{"compound": "α-Al2O3", "system": "tantalum at the aluminum position, charge 0, spin 1, about C3 symmetry, nucleus: Ta with 6 O at 2.04 to 2.12 Å, part of the defect and with the most spin", "method": "PBEsol on HSE06 geometries", "remark": "transition-metal guests' couplings missed their lab check; much of the isotropic part may be the PAW potential's error; the PAW potential made test molecules' isotropic parts too large; the orbital term is left out, and may be large; the isotropic part lacks core polarization", "A_iso(¹⁸¹Ta) [MHz]": -327}